Calculated properties

* GdCuO2 (P63/mmc): r2SCAN (remark: doubtful) reciprocal of the direction-averaged inverse hole effective mass 1.366 m_0
* BiMoN3 (Cmcm), on the lattice of YMoN3: DD-r2SCANH calculated minimum direct band gap 1.974 eV
* Ga3Al2PAs4 (R3m), -2.4% uniaxial strain along [11-20]: PBEsol0 volume 21.6 Å³/atom
* In4AlAs5 (I-4): PET-OMat-S (machine-learned potential) formation energy -0.28 eV per atom